Calculated properties

At the r²SCAN level, Co-doped Σ7 (321)[$\bar{1}$11] symmetric tilt grain boundary in fcc Rh (1 solute atom per 0.81 nm²) (remark: this method missed its lab check) shows a minimum segregation energy over all sites, relative to a substitutional site in bulk Rh (negative if bound) of -0.22 eV.